{"compound": "the gas-phase reaction SiF3Cl → SiF3 + Cl", "method": "CCSD(T)//PBE0-D3(BJ)", "bond dissociation enthalpy at 298 K [kJ/mol]": 488.2}
{"compound": "m-HfO2", "system": "vanadium substitutional on hafnium, net spin 1 μB at charge +2 and 0 μB at charge +1", "method": "DD-r2SCAN", "remark": "the same atoms are lower as another defect; the host also self-traps holes; such values missed their lab check", "vertical photoionization energy (hole release from charge +2) [eV]": 2.15}
{"compound": "Ce-doped m-ZrO2 (P21/c), 6.25 cat% Ce", "system": "clamped to the polar phase's (001) plane at -3% biaxial strain, in its own lowest orientation, one quasi-random Zr30Ce2O64 cell", "method": "HSE06 on r2SCAN+rVV10 geometries", "remark": "not checked against measurements; the monoclinic phase is strongly distorted", "calculated band gap (counting any defect levels) [eV]": 4.43}
{"compound": "Σ53 (950)[001] symmetric tilt grain boundary in bcc W", "method": "r2SCAN + Landauer transport", "remark": "this method missed its lab check; may not be converged", "specific resistance [fΩ m²]": 1.26, "mean electron reflection probability [%]": 51.5, "Landauer conductance per area [×10¹⁵ S/m²]": 0.4101}
{"compound": "non-crystalline InGaZnO4 formed by cooling at 270 kelvin per picosecond", "system": "O atom (bonded to 2 In and 1 Ga; to 2 In, 1 Ga and 1 Zn without the defect; 3.29 Å from the defect) at an O vacancy (charge 0; the missing O was bonded to 1 In, 1 Ga and 1 Zn; nearest metals Zn at 1.3 Å, Ga at 2.0 Å, In at 2.4 Å, Ga at 3.2 Å and Ga at 3.5 Å)", "method": "DFT (r2SCAN)", "remark": "not checked against measurements; a learned potential made the glass; with the core hole its sign may differ", "initial-state O 1s binding-energy shift (relative to its element's mean in the defect-free film) [eV]": -0.22, "initial-state O 1s binding-energy shift (relative to the same atom without the defect) [eV]": 0.14}
{"compound": "amorphous InGaZnO_x (In/Ga/Zn molar ratio 3/2/1)", "system": "O atom (bonded to 3 In and 1 Ga at 2.00 to 2.20 Å), defect-free, quenched sample 2", "method": "HSE06 on r2SCAN geometries", "remark": "such values missed their lab check; a learned potential made the glass", "quadrupole coupling C_Q of ¹⁷O [MHz]": 2.14}
{"compound": "gas-phase ion-pair dissociation e⁻ + ICN → CN⁻ + I⁺ + e⁻", "system": "parent molecule: cyanogen iodide", "method": "B2GP-PLYP-D3(BJ)//ωB97X-D3(BJ)", "remark": "not checked against measurements", "thermochemical threshold energy at 0 K [eV]": 9.72}
{"compound": "diamond cubic Si", "space_group": "Fd-3m", "system": "W on Si's site, net spin 2 μB at charge 0 and 1 μB at charge -1", "method": "DFT (r2SCAN)", "remark": "one charge would lose its carrier to a band; this method missed its lab check", "transition level above valence band (0/-1) [eV]": 0.81, "transition level below conduction band (0/-1) [eV]": -0.04}